orthorhombic GeO6Si2 [C222, no. 21] (+1.6% uniaxial strain along [100]) was studied in PBE, where its a-axis lattice constant equals 5.250 Å, its cell parameter along the b axis equals 9.080 Å, its c lattice constant equals 5.650 Å, its mass density equals 2.772 g/cc, its average nearest-neighbor distance equals 1.640 Å and its shortest Ge nearest-neighbour distance equals 1.746 Å.